DFT-HSE06 run on orthorhombic Pd3Sb2 (010) [Ibam, no. 72], 16.3 Å thick film (remark: doubtful: it includes the strain energy of another functional's geometry) finished: surface energy σ = 0.59 J/m2
r2SCAN+rVV10 run on tetragonal Co2PdAl3 (110) [P4/mmm, no. 123], 7.9 Å thick film finished: surface energy σ = 2.17 J/m2
DFT-HSE06 run on orthorhombic Sc3Ir2Co (010) [Cmmm, no. 65], 6.7 Å thick film (remark: doubtful: it includes the strain energy of another functional's geometry) finished: surface energy σ = 1.93 J/m2
DFT-r2SCAN run on SrAgCrTe3 [P21/m], (010) surface, 4.2 Å film finished: surface energy σ = 0.37 J/m2
TM run on IrCo2Al4 [R-3m], (0001) surface, 19.4 Å film (remark: doubtful: it includes the strain energy of another functional's geometry) finished: surface energy σ = 2.11 J/m2
HISS run on Ba2TaO4 [I4/mmm], (001) surface, 19.9 Å film (remark: doubtful: it includes the strain energy of another functional's geometry) finished: surface energy σ = 0.28 J/m2
DFT-PBEsol run on hexagonal MgPbSSe (11-20) [P-6m2, no. 187], 9.9 Å thick film finished: surface energy σ = 0.49 J/m2
HSE03 run on IrRh4Al5 [P4/mmm], (110) surface, 8.4 Å film (remark: doubtful: it includes the strain energy of another functional's geometry) finished: surface energy σ = 2.08 J/m2
DFT (LDA) run on Fe2NiB [Pnma], (010) surface, 9.8 Å film (remark: doubtful: it includes the strain energy of another functional's geometry) finished: surface energy σ = 3.62 J/m2
DFT-HSE06 run on monoclinic Ca2PtAs2 (001) [C2/m, no. 12], 9.6 Å thick film (remark: doubtful: it includes the strain energy of another functional's geometry) finished: surface energy σ = 0.64 J/m2
HISS run on rhombohedral Sc2AsSe (11-20) [R-3m, no. 166], 9.5 Å thick film (remark: doubtful: it includes the strain energy of another functional's geometry) finished: surface energy σ = 1.21 J/m2
WC run on monoclinic Ag7In3 (100) [C2/m, no. 12], 21.9 Å thick film (remark: doubtful: it includes the strain energy of another functional's geometry) finished: surface energy σ = 1.00 J/m2
DFT (LDA) run on trigonal Ir2In3 (0001) [P-3m1, no. 164], 5.5 Å thick film finished: surface energy σ = 1.37 J/m2
DFT-HSE06 run on Ta5RhPt4 [P4/mmm], (101) surface, 8.3 Å film (remark: doubtful: it includes the strain energy of another functional's geometry) finished: surface energy σ = 2.95 J/m2
SevenNet-0 (machine-learned potential) run on cubic MnPtCuAl (110) [F-43m, no. 216], 4.2 Å thick film finished: surface energy σ = 1.31 J/m2
PET-MAD-S 1.6 (machine-learned potential) run on monoclinic PtPd4Bi (100) [C2/m, no. 12], 9.3 Å thick film finished: surface energy σ = 1.15 J/m2
PET-OMat-S (machine-learned potential) run on monoclinic PtIn5 (100) [P2_1/m, no. 11], 12.5 Å thick film finished: surface energy σ = 0.44 J/m2
vdW-DF2 run on rhombohedral SrAu6Si (10-10) [R-3m, no. 166], 9.7 Å thick film (remark: doubtful: it includes the strain energy of another functional's geometry) finished: surface energy σ = 0.56 J/m2
r2SCAN+D3(BJ)-ATM run on Hg3S2Se [Cc], (010) surface, 6.3 Å film finished: surface energy σ = 0.34 J/m2
r2SCAN+SOC run on cubic WRu2Zn (110) [Fm-3m, no. 225], 6.4 Å thick film finished: surface energy σ = 2.74 J/m2
SevenNet-l3i5 (machine-learned potential) run on cubic CsNa2Bi (110) [Fm-3m, no. 225], 8.6 Å thick film finished: surface energy σ = 0.05 J/m2
DFT-HSE06 run on tetragonal MgRh4Ge6 (001) [I-42m, no. 121], 4.5 Å thick film (remark: doubtful: it includes the strain energy of another functional's geometry) finished: surface energy σ = 1.41 J/m2
MACE-MPA-0 (machine-learned potential) run on cubic PtNiAl2 (110) [Fm-3m, no. 225], 8.4 Å thick film finished: surface energy σ = 1.11 J/m2
DFT-PBEsol run on trigonal Zn4SSe3 (11-20) [P3m1, no. 156], 5.9 Å thick film finished: surface energy σ = 0.41 J/m2